Ni$_{15}$Al$_4$Sn (P4/mmm); DFT-r2SCAN; formation energy per atom -0.36 eV per atom
AgBaErS$_3$ (C2/m); DFT-PBE; formation energy per atom -1.64 eV per atom
GdTcB$_4$ (Cmmm); DFT-r2SCAN; formation energy per atom -0.65 eV per atom
CuAlSnS$_4$ (I$\bar{4}$); DFT-r2SCAN; formation energy per atom -0.74 eV per atom
Pt$_2$HgPo$_3$ (P$\bar{3}$m1); r²SCAN+rVV10; formation energy per atom -0.24 eV per atom
KLaSn (Pnma); DFT-r2SCAN; formation energy per atom -0.52 eV per atom
NaMnTiF$_6$ (P312); DFT-PBEsol; formation energy per atom -2.80 eV per atom
Ca$_3$Lu$_2$P$_4$ (C2/m); r²SCAN+rVV10; formation energy per atom -1.39 eV per atom